Calculated properties

formula & space group & case & observed & method & remark & result \\
\hline
Co1 Fe2 Pd1 & P4/mmm, No. 123 & with the lattice vectors of Fe₂CoNi & - & PBEsol & - & average nearest-neighbor distance 2.395 Å; mean Pd-site bond distance (CN = 14) 2.633 Å \\
Fe1 I2 & - & nanosheet & - & PET-OMat-S (machine-learned potential) & - & E_form -0.22 eV per atom \\
CuAgBr2 & R3m & - & - & SevenNet-l3i5 (machine-learned potential) & - & min. optical phonon freq. at Γ (imag. as negative) 24.72 1/cm \\
zinc-blende CdTe & F-43m & +1.2% uniaxial strain along [110] & unstrained CdTe (zincblende, F-43m): band gap = 1.43 eV (298 K) & r2SCAN & - & theoretical E_g 1.11 eV \\
Ge5 Si1 & P-3m1, No. 164 & - & - & r2SCAN & - & modulus of rigidity (Hill average) 58.59 GPa; aggregate Young's modulus Y (VRH) 139.9 GPa; elastic stiffness c11 162.1 GPa; elastic stiffness c12 38.57 GPa; elastic stiffness c13 28.12 GPa \\
Fe1 La3 O9 Ti2 & P4/mmm, No. 123 & external pressure of 16 GPa & - & PET-OMat-S (machine-learned potential) & - & atomic volume 11.3 Å3/atom \\
K2NaAlF6 & Fm-3m & +2% biaxial strain in the (111) plane, other dimensions held & - & PBEsol & - & static ε_r 8.9 \\
PbSe & - & sheet, +2.4% biaxial strain in its plane & - & PBEsol & - & total energy per atom referenced to zero strain 12.87 meV per atom; mean in-plane 2D stress (positive = tensile) 1.731 N/m \\
Cl8 Hf1 Zr1 & P2, No. 3 & external pressure of 4 GPa & - & PBE+D3(BJ) & - & maximum first-shell Zr–neighbour separation r_max 2.634 Å; ΔV/V -15.74 % \\
BaGeZr2O6 & Pmm2 & - & - & r2SCAN0 & - & theoretical E_g 5.47 eV \\
Ni4 Si4 Sr1 Zr1 & P4mm, No. 99 & - & - & PBE & - & density 5.758 g/cm³; average nearest-neighbor distance 2.435 Å; unit-cell parameter a 3.934 Å; c-axis lattice parameter 9.801 Å; d_avg (Ni site to first-shell neighbours) 2.326 Å \\
Mn1 Si2 Zr1 & Pmn2₁, No. 31 & - & - & PET-OMat-S (machine-learned potential) & - & min. optical phonon freq. at Γ (imag. as negative) 121.7 1/cm \\
Ge3 Si1 Ti2 & Pc, No. 7 & - & - & revTPSS & doubtful: it includes the strain energy of another functional's geometry & E_form -0.61 eV per atom \\
CsCl-type PdAl & - & +0.5% (110) biaxial strain & - & rSCAN & - & near-Fermi-level density of states (DOS, window half-width ≈ 0.2 eV) 0.305 states/eV per atom; mean carrier speed at the Fermi energy 10.95 10⁵ m/s \\
Fe2PtNi & Pmmm & - & - & r2SCAN & - & net magnetization 1.74 μB/atom \\
Ga3AlPAs3 & Cm & +2.4% biaxial strain in the (010) plane, other dimensions held & - & GLLB-SC & - & theoretical E_g 1.21 eV \\